DFT results

+0.5%-strained HO–Si(O)–O–Si–PH<sub>2</sub> dimer surface; GGA-PBE; strain and crowding energy 0.45 eV per dimer; ionisation energy 4.90 eV
tetragonal Ruddlesden-Popper Sr<sub>3</sub>Hf<sub>2</sub>O<sub>7</sub>, (001) slab; r²SCAN; surface energy 0.93 J/m2
Na<sub>2</sub>CoIrS<sub>4</sub> (R-3m); r2SCAN+rVV10; volume 16.8 Å³/atom
Sc<sub>3</sub>ZnO (Pm-3m), (111) slab; r²SCAN; surface energy 1.57 J/m2
Tl<sub>2</sub>CuPS<sub>4</sub> (C222); HSE06; theoretical least direct gap 1.73 eV
4H-SiC, doped with 10^20.23 cm⁻³ Al, grown at 2175 °C with anion share 1 and 10^−1 bar of hydrogen; VASP (PBEsol with hybrid band edges) (remark: hydrogen from H2 or its compound with the anion, whichever gives it the lower chemical potential); log10 of the holes per cm³ 17.87; log10 of the solubility per cm³ 20.33; supersaturation -0.0773 eV
NaAlSe<sub>2</sub> (I4/mcm); r²SCAN; electronic permittivity by r2SCAN 4.99
Nb<sub>2</sub>O<sub>3</sub>Br<sub>4</sub> (C2); r2SCAN+rVV10; formation energy -1.91 eV/atom
Ag<sub>2</sub>CdIn<sub>2</sub>S<sub>5</sub> (P2<sub>1</sub>); DD-RSH-CAM with spin-orbit coupling; theoretical band gap 2.09 eV
⅔ SH + ⅓ SiH3 on Si(111); GGA-PBEsol (remark: counted from the hydrogen-terminated face); added surface stress -0.291 N/m
MgNiAs (Pnma); r²SCAN; volume 14.9 Å³/atom
Ca<sub>2</sub>SbI (R-3m); r2SCAN+rVV10; magnetic moment 0.00 μB/atom